compound	symmetry	functional	result
Nb5Si3N	P63/mcm	r2SCAN	orbital-resolved DOS at E_F for Nb 4d (eV⁻¹ per Nb atom) 0.54; orbital-resolved DOS at E_F for Si 3p (eV⁻¹ per Si atom) 0.060; orbital-resolved DOS at E_F for N 2p (eV⁻¹ per N atom) 0.076
barium iridium germanide BaIrGe	P213	r2SCAN	orbital-resolved DOS at E_F for Ba 5d (eV⁻¹ per Ba atom) 0.49; orbital-resolved DOS at E_F for Ir 5d (eV⁻¹ per Ir atom) 0.67; orbital-resolved DOS at E_F for Ge 4s (eV⁻¹ per Ge atom) 0.050; orbital-resolved DOS at E_F for Ge 4p (eV⁻¹ per Ge atom) 0.67
ScZr4Cu	P4/mmm	r2SCAN	orbital-resolved DOS at E_F for Sc 3d (eV⁻¹ per Sc atom) 1.17; orbital-resolved DOS at E_F for Zr 4d (eV⁻¹ per Zr atom) 0.91; orbital-resolved DOS at E_F for Cu 3d (eV⁻¹ per Cu atom) 0.11
Sr2Rh12As7	P-6	r2SCAN	orbital-resolved DOS at E_F for Sr 4d (eV⁻¹ per Sr atom) 0.23; orbital-resolved DOS at E_F for Rh 4d (eV⁻¹ per Rh atom) 0.80; orbital-resolved DOS at E_F for As 4s (eV⁻¹ per As atom) 0.050; orbital-resolved DOS at E_F for As 4p (eV⁻¹ per As atom) 0.25
yttrium protactinium oxide Y6PaO12	R-3	r2SCAN	orbital-resolved DOS at E_F for Y 4d (eV⁻¹ per Y atom) 0.041; orbital-resolved DOS at E_F for Pa 6d (eV⁻¹ per Pa atom) 0.015; orbital-resolved DOS at E_F for Pa 5f (eV⁻¹ per Pa atom) 0.22; orbital-resolved DOS at E_F for O 2p (eV⁻¹ per O atom) 0.81
Zr5S8	R-3m	r2SCAN	orbital-resolved DOS at E_F for Zr 4d (eV⁻¹ per Zr atom) 0.72; orbital-resolved DOS at E_F for S 3p (eV⁻¹ per S atom) 0.098
Ni-Pt compound Ni3Pt2	P-1	r2SCAN	orbital-resolved DOS at E_F for Ni 3d (eV⁻¹ per Ni atom) 1.01; orbital-resolved DOS at E_F for Pt 5d (eV⁻¹ per Pt atom) 0.54
Fe-Rh-Pd compound FeRhPd2	Pmmn	r2SCAN	orbital-resolved DOS at E_F for Fe 3d (eV⁻¹ per Fe atom) 0.40; orbital-resolved DOS at E_F for Rh 4d (eV⁻¹ per Rh atom) 0.92; orbital-resolved DOS at E_F for Pd 4d (eV⁻¹ per Pd atom) 0.43
Y-Ag-Zn-Ga compound Y2AgZn4Ga3	P-4m2	r2SCAN	orbital-resolved DOS at E_F for Y 4d (eV⁻¹ per Y atom) 0.66; orbital-resolved DOS at E_F for Ag 4d (eV⁻¹ per Ag atom) 0.057; orbital-resolved DOS at E_F for Zn 3d (eV⁻¹ per Zn atom) 0.011; orbital-resolved DOS at E_F for Ga 4s (eV⁻¹ per Ga atom) 0.022; orbital-resolved DOS at E_F for Ga 4p (eV⁻¹ per Ga atom) 0.32
Sc-Zr-Al compound Sc3Zr3Al2	Pmmm	r2SCAN	orbital-resolved DOS at E_F for Sc 3d (eV⁻¹ per Sc atom) 0.81; orbital-resolved DOS at E_F for Zr 4d (eV⁻¹ per Zr atom) 1.12; orbital-resolved DOS at E_F for Al 3p (eV⁻¹ per Al atom) 0.13
gallium bismuth arsenide Ga4BiAs3	Amm2	r2SCAN+rVV10	orbital-resolved DOS at E_F for Ga 4s (eV⁻¹ per Ga atom) 0.003; orbital-resolved DOS at E_F for Ga 4p (eV⁻¹ per Ga atom) 0.004; orbital-resolved DOS at E_F for Bi 6s (eV⁻¹ per Bi atom) 0.00; orbital-resolved DOS at E_F for Bi 6p (eV⁻¹ per Bi atom) 0.025; orbital-resolved DOS at E_F for As 4s (eV⁻¹ per As atom) 0.002; orbital-resolved DOS at E_F for As 4p (eV⁻¹ per As atom) 0.006
Mg-Ti-Ni compound MgTiNi2	P4/mmm	r2SCAN	orbital-resolved DOS at E_F for Ti 3d (eV⁻¹ per Ti atom) 0.92; orbital-resolved DOS at E_F for Ni 3d (eV⁻¹ per Ni atom) 0.57
Sc-Zr-Rh compound ScZrRh	Cmcm	r2SCAN	orbital-resolved DOS at E_F for Sc 3d (eV⁻¹ per Sc atom) 0.46; orbital-resolved DOS at E_F for Zr 4d (eV⁻¹ per Zr atom) 0.88; orbital-resolved DOS at E_F for Rh 4d (eV⁻¹ per Rh atom) 0.34
Mg-Ag-In compound Mg14AgIn	P4/mmm	r2SCAN	orbital-resolved DOS at E_F for Ag 4d (eV⁻¹ per Ag atom) 0.032; orbital-resolved DOS at E_F for In 5s (eV⁻¹ per In atom) 0.057; orbital-resolved DOS at E_F for In 5p (eV⁻¹ per In atom) 0.50
AgMo6Se4S4	P1	r2SCAN	orbital-resolved DOS at E_F for Ag 4d (eV⁻¹ per Ag atom) 0.11; orbital-resolved DOS at E_F for Mo 4d (eV⁻¹ per Mo atom) 0.89; orbital-resolved DOS at E_F for Se 4p (eV⁻¹ per Se atom) 0.28; orbital-resolved DOS at E_F for S 3p (eV⁻¹ per S atom) 0.32
MnAuAl2	P4/mmm	r2SCAN	orbital-resolved DOS at E_F for Mn 3d (eV⁻¹ per Mn atom) 0.56; orbital-resolved DOS at E_F for Au 5d (eV⁻¹ per Au atom) 0.060; orbital-resolved DOS at E_F for Al 3p (eV⁻¹ per Al atom) 0.21
La-Mg-Ir-Pt compound La2Mg4IrPt	Amm2	r2SCAN	orbital-resolved DOS at E_F for La 5d (eV⁻¹ per La atom) 0.97; orbital-resolved DOS at E_F for La 4f (eV⁻¹ per La atom) 0.13; orbital-resolved DOS at E_F for Ir 5d (eV⁻¹ per Ir atom) 0.37; orbital-resolved DOS at E_F for Pt 5d (eV⁻¹ per Pt atom) 0.14
Sc-Hf-Pd-Al compound ScHfPd2Al4	Amm2	r2SCAN	orbital-resolved DOS at E_F for Sc 3d (eV⁻¹ per Sc atom) 0.39; orbital-resolved DOS at E_F for Hf 5d (eV⁻¹ per Hf atom) 0.48; orbital-resolved DOS at E_F for Pd 4d (eV⁻¹ per Pd atom) 0.079; orbital-resolved DOS at E_F for Al 3p (eV⁻¹ per Al atom) 0.13
Ce-Au-In compound CeAu2In4	Pnma	r2SCAN	orbital-resolved DOS at E_F for Ce 5d (eV⁻¹ per Ce atom) 0.49; orbital-resolved DOS at E_F for Ce 4f (eV⁻¹ per Ce atom) 0.49; orbital-resolved DOS at E_F for Au 5d (eV⁻¹ per Au atom) 0.060; orbital-resolved DOS at E_F for In 5s (eV⁻¹ per In atom) 0.064; orbital-resolved DOS at E_F for In 5p (eV⁻¹ per In atom) 0.22
TiPd5Cu4	P4/mmm	r2SCAN	orbital-resolved DOS at E_F for Ti 3d (eV⁻¹ per Ti atom) 1.02; orbital-resolved DOS at E_F for Pd 4d (eV⁻¹ per Pd atom) 0.28; orbital-resolved DOS at E_F for Cu 3d (eV⁻¹ per Cu atom) 0.16
zirconium copper germanide Zr4CuGe	P4/mcc	r2SCAN	orbital-resolved DOS at E_F for Zr 4d (eV⁻¹ per Zr atom) 1.32; orbital-resolved DOS at E_F for Cu 3d (eV⁻¹ per Cu atom) 0.16; orbital-resolved DOS at E_F for Ge 4s (eV⁻¹ per Ge atom) 0.040; orbital-resolved DOS at E_F for Ge 4p (eV⁻¹ per Ge atom) 0.19
Ca-Ag-Ga compound Ca4Ag3Ga	Pmm2	r2SCAN	orbital-resolved DOS at E_F for Ca 3d (eV⁻¹ per Ca atom) 0.54; orbital-resolved DOS at E_F for Ag 4d (eV⁻¹ per Ag atom) 0.032; orbital-resolved DOS at E_F for Ga 4s (eV⁻¹ per Ga atom) 0.024; orbital-resolved DOS at E_F for Ga 4p (eV⁻¹ per Ga atom) 1.21
Ba2LaAg2TaO8	P4/mmm	r2SCAN	orbital-resolved DOS at E_F for Ag 4d (eV⁻¹ per Ag atom) 0.31; orbital-resolved DOS at E_F for Ba 5d (eV⁻¹ per Ba atom) 0.002; orbital-resolved DOS at E_F for La 5d (eV⁻¹ per La atom) 0.015; orbital-resolved DOS at E_F for La 4f (eV⁻¹ per La atom) 0.007; orbital-resolved DOS at E_F for Ta 5d (eV⁻¹ per Ta atom) 0.002; orbital-resolved DOS at E_F for O 2p (eV⁻¹ per O atom) 0.083
SrPd2In2	I4/mmm	r2SCAN	orbital-resolved DOS at E_F for Sr 4d (eV⁻¹ per Sr atom) 0.36; orbital-resolved DOS at E_F for Pd 4d (eV⁻¹ per Pd atom) 0.19; orbital-resolved DOS at E_F for In 5s (eV⁻¹ per In atom) 0.052; orbital-resolved DOS at E_F for In 5p (eV⁻¹ per In atom) 0.53
Ag2GeAsSe4	P1	r2SCAN	orbital-resolved DOS at E_F for Ag 4d (eV⁻¹ per Ag atom) 0.29; orbital-resolved DOS at E_F for Ge 4s (eV⁻¹ per Ge atom) 0.24; orbital-resolved DOS at E_F for Ge 4p (eV⁻¹ per Ge atom) 0.17; orbital-resolved DOS at E_F for As 4s (eV⁻¹ per As atom) 0.073; orbital-resolved DOS at E_F for As 4p (eV⁻¹ per As atom) 0.097; orbital-resolved DOS at E_F for Se 4p (eV⁻¹ per Se atom) 0.67
Rh-Ir-In compound RhIrIn2	Pmmm	r2SCAN	orbital-resolved DOS at E_F for Rh 4d (eV⁻¹ per Rh atom) 0.36; orbital-resolved DOS at E_F for Ir 5d (eV⁻¹ per Ir atom) 0.42; orbital-resolved DOS at E_F for In 5s (eV⁻¹ per In atom) 0.019; orbital-resolved DOS at E_F for In 5p (eV⁻¹ per In atom) 0.12
Pd4Bi	Imma	r2SCAN	orbital-resolved DOS at E_F for Pd 4d (eV⁻¹ per Pd atom) 0.71; orbital-resolved DOS at E_F for Bi 6s (eV⁻¹ per Bi atom) 0.13; orbital-resolved DOS at E_F for Bi 6p (eV⁻¹ per Bi atom) 0.68
Pd-Cu compound Pd2Cu13	P-1	r2SCAN	orbital-resolved DOS at E_F for Pd 4d (eV⁻¹ per Pd atom) 0.29; orbital-resolved DOS at E_F for Cu 3d (eV⁻¹ per Cu atom) 0.11
Ni-Pt-In compound NiPtIn4	P4/mmm	r2SCAN	orbital-resolved DOS at E_F for Ni 3d (eV⁻¹ per Ni atom) 0.44; orbital-resolved DOS at E_F for Pt 5d (eV⁻¹ per Pt atom) 0.21; orbital-resolved DOS at E_F for In 5s (eV⁻¹ per In atom) 0.060; orbital-resolved DOS at E_F for In 5p (eV⁻¹ per In atom) 0.33
scandium sulfide Sc4S3	Cmmm	r2SCAN	orbital-resolved DOS at E_F for Sc 3d (eV⁻¹ per Sc atom) 0.72; orbital-resolved DOS at E_F for S 3p (eV⁻¹ per S atom) 0.041
Cr-Pd-Pt compound Cr2Pd9Pt	P4/mmm	r2SCAN	orbital-resolved DOS at E_F for Cr 3d (eV⁻¹ per Cr atom) 1.62; orbital-resolved DOS at E_F for Pd 4d (eV⁻¹ per Pd atom) 1.26; orbital-resolved DOS at E_F for Pt 5d (eV⁻¹ per Pt atom) 1.58
Pd3SbTe	Pmc21	r2SCAN	orbital-resolved DOS at E_F for Pd 4d (eV⁻¹ per Pd atom) 0.40; orbital-resolved DOS at E_F for Sb 5s (eV⁻¹ per Sb atom) 0.064; orbital-resolved DOS at E_F for Sb 5p (eV⁻¹ per Sb atom) 0.60; orbital-resolved DOS at E_F for Te 5s (eV⁻¹ per Te atom) 0.039; orbital-resolved DOS at E_F for Te 5p (eV⁻¹ per Te atom) 0.73